SiGe [No. 187] ([0001], [11-20] shear strain component = +2.4%) was studied in GFN1-xTB (tight binding), where its lowest zone-center optical phonon frequency (negative if imaginary) equals 49.73 cm⁻¹.